Computed values

| formula | space group | functional | result |
|---|---|---|---|
| V5CAs3 | P63/mcm | DFT-r2SCAN | modulus of rigidity 81 GPa; Young's modulus E 207 GPa |
| Hf8Cr8CuAg7S32 | Fmm2 | DFT-HSE06 | computed energy gap 1.61 eV |